Calculated properties

1. thermal ALD of Mo on Mo(111) from Mo((CH3)3CN)2(N(CH3)2)2, then O3, then H2, doses: 10 Pa for 2 s then 100 Pa for 10 s then 100 Pa for 10 s, with 5 s purges: a mean-field microkinetic model on rev-vdW-DF2 (worse than guessing on published processes) (remark: this model missed its lab check; the model has no sink for the precursor's carbon, so any that stays limits growth; saturation is unsure, as dense layers rebuild the surface; rests on which adsorbates are assumed to crowd each other; the precursor may go on decomposing, so the real window may end far lower; the film may be impure; by-products leave only because the model's crowding weakens their binding) lowest temperature of the ALD window (scanned from 50 to 400 °C) 375 °C
2. thermal ALD of Rh on Rh(111) using RhCl3 and Si2H6, doses: 10 Pa for 2 s then 100 Pa for 10 s, with 5 s purges: a mean-field microkinetic model on rev-vdW-DF2 (worse than guessing on published processes) (remark: this model missed its lab check; some by-products' volatility is assumed; rests on which adsorbates are assumed to crowd each other; the film may be impure; by-products leave only because the model's crowding weakens their binding; near this end, growth may be false, as a reactant would probably just condense) lowest temperature of the ALD window (scanned from 50 to 400 °C) 300 °C, highest temperature of the ALD window (scanned from 50 to 400 °C) 325 °C
3. thermal ALD of Ru on Ru(0001) from RuOF4, then CH3OH, doses: 10 Pa for 2 s then 100 Pa for 10 s, with 5 s purges: a mean-field microkinetic model on r²SCAN+rVV10//rev-vdW-DF2 (worse than guessing on published processes) (remark: this model missed its lab check; near this end, may be a numerical spike; near this end, the outcome rests on a by-product's vapour pressure, which is very unsure) lowest temperature of the ALD window (scanned from 50 to 400 °C) 200 °C
4. thermal ALD of Ir on Ir(211) from Ir(acac)(CO)2, then N2H4, doses: 10 Pa for 2 s then 100 Pa for 10 s, with 5 s purges, acac: acetylacetonate: a mean-field microkinetic model on RPBE//rev-vdW-DF2 (worse than guessing on published processes) (remark: this model missed its lab check; every site acts as a step edge in the model; the precursor already loosens a ligand as it lands; the model has no sink for the precursor's carbon, so any that stays limits growth) lowest temperature of the ALD window (scanned from 50 to 400 °C) 250 °C